Y3Mg3Rh2Au (P-62m, no. 189) / r²SCAN / Im ε_inter at ħω = 3 eV 10 / Im ε_inter at ħω = 5 eV 4.2
Na3InS3 (C2/c, no. 15) / r2SCAN+rVV10 / mean Bader atomic volume of sodium 10.1 Å^3 / mean Bader atomic volume of indium 19.5 Å^3 / mean Bader atomic volume of sulfur 40.5 Å^3
β-Mn-type Mo3Al2C / r²SCAN / color coordinate L* 77 / a* value 4 / b* 4 / chroma (C*_ab) 6
ordered Hf0.75Ti0.25V2 (Cm, no. 8) / r²SCAN / formation enthalpy 0.05 eV/atom
AcScMoO6 (P312, no. 149) / r²SCAN / formation enthalpy -3.12 eV/atom
MgAg8Al2 (C2/m, no. 12) / r²SCAN / electric field gradient (EFG) V_zz at magnesium nuclei 0.22 ×10²¹ V/m² / quadrupole asymmetry parameter for magnesium 0.14 / magnitude of C_Q(Mg) 1.06 MHz / highest Mg NQR frequency 0.315 MHz / electric field gradient (EFG) V_zz at aluminum nuclei -0.59 ×10²¹ V/m² / quadrupole asymmetry parameter for aluminum 0.22
Sr2Pt3In5 (Cmc21) / r²SCAN (remark: metallic, and in good metals electrons carry most of the heat) / B/G 2.90 / longitudinal wave velocity 3.43 km s⁻¹ / shear wave velocity 1.67 km s⁻¹ / mean sound velocity v_m 1.87 km s⁻¹ / θ_Debye 196 K / minimal lattice thermal conductivity (k_min) 0.46 W/(m·K)
Sr2Ca2Bi2S (I4/mmm, no. 139) / r2SCAN+rVV10 / stiffness coefficient c11 95.3 GPa / stiffness coefficient c12 9.8 GPa / stiffness coefficient c13 13.3 GPa / stiffness coefficient c33 89.6 GPa / stiffness coefficient c44 19.7 GPa / stiffness coefficient c66 22.0 GPa
Sn2TeSe (R3m) / r2SCAN+rVV10 / formation enthalpy -0.29 eV/atom
Sc3FeAl3Sn2 (P-62m, no. 189) / r²SCAN (remark: metallic, and in good metals electrons carry most of the heat) / B/G 1.40 / longitudinal wave velocity 5.83 km s⁻¹ / shear wave velocity 3.52 km s⁻¹ / mean sound velocity v_m 3.89 km s⁻¹ / θ_Debye 433 K / minimal lattice thermal conductivity (k_min) 1.0 W/(m·K)
Ba2CaGa3Sn4 (P-4m2, no. 115) / r²SCAN / formation enthalpy -0.48 eV/atom
LaCu2Ga (P63/mmc) / r²SCAN / width of the hyperbolic region 0.00 eV / interband ε_2 averaged over 800–2500 nm 31
Cs4Hg3Cl10 (I4/mmm, no. 139) / r2SCAN+rVV10 / mean atomic volume 31.1 Å³ per atom
In3Cr2Cl7 (C2/m, no. 12) / r2SCAN+U+rVV10 / net magnetization 0.31 T / spin polarization P at the Fermi energy 100 %
Sr3Co3O8 (Cm, no. 8) / r2SCAN+U / mean Bader atomic volume of strontium 15.8 Å^3 / mean Bader atomic volume of cobalt 8.4 Å^3 / mean Bader atomic volume of oxygen 12.7 Å^3
KLi2UCl6 (C2/c, no. 15) / r2SCAN+U / E above hull 68 meV atom⁻¹ / mass density 2.68 g/cc